Simulation summary

post-reaction complex of the ligand exchange NiCl$_{2}$ + Al(C$_{2}$H$_{5}$)$_{3}$ → Ni(C$_{2}$H$_{5}$)Cl + Al(C$_{2}$H$_{5}$)$_{2}$Cl in the gas phase, triplet state by ωB97X-D3(BJ) -> length of the Ni–Cl bond that is cleaved in the reaction 2.29 Å, Mayer bond order of the reaction's scissile Ni–Cl bond 0.56, length of the Al–C bond that is cleaved in the reaction 4.27 Å, Mayer bond order of the reaction's scissile Al–C bond 0.00, separation of the nickel and carbon atoms between which the reaction forms a bond 1.95 Å, Mayer bond order of the Ni–C bond formed in the reaction 1.00
zinc blende carborundum, $\mathrm{Ru_{Si}}$ center, spin magnetic moments of 1 and 0 μB in charge states +1 and 0, respectively by DD-r2SCAN (remark: such values missed their lab check) -> photon energy of vertical emission on electron capture at charge +1, if radiative 1.40 eV, vertical photoionisation energy for electron release from charge state 0 1.86 eV, vertical transition energy for radiative hole capture, initial charge state 0 0.74 eV, vertical absorption energy for exciting a valence band electron to the defect at charge +1 1.20 eV
w-aluminium nitride, $\mathrm{Y_{Al}}$ center, spin magnetic moments of 1 and 0 μB in charge states +1 and 0, respectively by DFT (r2SCAN) (remark: one charge would lose its carrier to a band; such values missed their lab check) -> effective mode energy in charge state +1, one-dimensional +1/0 configuration coordinate 27 meV, Franck–Condon relaxation energy in charge state 0 after a vertical transition from charge state +1 0.55 eV, Huang–Rhys factor in charge state 0, starting from the geometry of charge state +1 12, effective mode energy in charge state 0, one-dimensional +1/0 configuration coordinate 35 meV, 0 K emission peak width (FWHM) for capture of a CBM electron by the +1 charge state 0.46 eV
clean Ru(0001), band of the Ru-O stretch of O bonded to Mo and Ru (one mode per cell) at the reacting site after the step MoO2Cl* → MoO2* + Cl* (earlier: MoO2Cl2 dissociates at its bond to Cl), cell covering 1.0 square nanometres by rev-vdW-DF2 (remark: the product may have lower forms) -> mean bond length ⟨r⟩ of the stretching bonds 2.076 Å
clean W(110), C atom (in C12H30MoN4; bonded to N and 3 C; one of 2 alike) of reacted Mo(NtBu)2(NMe2)2 (split into C10H24MoN3 (on W) and C2H6N (on W)), adsorbed at an areal density of 0.67/nm² by PBEsol ΔSCF on r2SCAN+rVV10 geometries (remark: its lab check passed, but had no case like this; other products may be lower) -> BE(C 1s) relative to the Fermi edge with single-line experimental calibration 285.94 eV
amorphous indium-gallium oxide (1:2 In:Ga), O atom (neighbours Ga at 1.86 Å (which has 4 O), Ga at 1.90 Å (5 O), In at 2.07 Å (5 O); 3.8 Å from the defect) at an O vacancy (charge 0; the missing O was bonded to 1 In and 2 Ga; nearest metals Ga at 1.7 Å, In at 1.8 Å, Ga at 2.4 Å, Ga at 3.4 Å and Ga at 3.4 Å), broadening of 1 eV, energy axis shifted so the ZnO peak matches experiment by LAK with a full core hole on r2SCAN geometries (remark: not checked against measurements; a learned potential made the glass; it may ionize in a larger cell) -> O K-edge peak absorption cross section (single peak) 1.07 Mb
gaseous Ru(dmae), name: (2-dimethylaminoethoxo)ruthenium by G0W0@ωB97X-D3(BJ)//ωB97X-D3(BJ) (remark: not checked against measurements; a ground state's spin is unsure) -> ionization energy of occupied level 19, counted from the highest, degenerate levels grouped 21.0 eV, ionization energy of occupied level 20, counted from the highest, degenerate levels grouped 23.5 eV, ionization energy of occupied level 21, counted from the highest, degenerate levels grouped 23.6 eV, ionization energy of occupied level 22, counted from the highest, degenerate levels grouped 28.6 eV, ionization energy of occupied level 23, counted from the highest, degenerate levels grouped 29.4 eV
m-zirconium oxide, $\mathrm{Os_{Zr}}$ center, charge 0, spin 1, about C1 symmetry, nucleus: Zr with 7 O at 2.04 to 2.31 Å, 3.41 Å from the atom with the most spin by DD-PBE0 on HSE06 geometries -> net unpaired spin inside the atomic Voronoi polyhedron 0.004 electrons